hydroxyl-covered wurtzite-type ZnO(0001) bearing 5.6 bridge-bonded OH groups per square nanometer, surface Zn atom (bonded to 4 O; 1.2 Å below the adsorbate-free surface's top heavy atom; one of 2 alike) beside the adsorbed product of the step OH* + aniline → NHPh* + H2O, adsorbate coverage of 0.92 per nm² by PBEsol ΔSCF on r²SCAN+rVV10 geometries (remark: the slab has an unscreened polarization field; the slab's own field lowers the top's lines by roughly 0.2 eV against the substrate's; its calibration, in a metal, may not carry over; the product may have lower forms) → Zn 2p3/2 core-electron binding energy (CEBE) from the adsorbate-free substrate's vacuum level on a scale anchored to one measured line 1024.31 eV
amorphous InGaZnO4 with 6.9 OH groups/nm², surface Zn atom (bonded to 4 O, and to Cl of the adsorbate; 3.4 Å below the adsorbate-free surface's top heavy atom) beside intact adsorbed SiCl4, adsorbate coverage of 0.86 per nm² by HSE06 ΔSCF on r²SCAN+rVV10 geometries (remark: its lab check passed, but had no case like this; one small patch, and a learned potential made the glass; the surface is metastable, as it has a lower form; its calibration, in a metal, may not carry over; at best metastable, as a reacted form is lower) → Zn 2p3/2 core-electron binding energy (CEBE) from the adsorbate-free substrate's vacuum level on a scale anchored to one measured line 1026.22 eV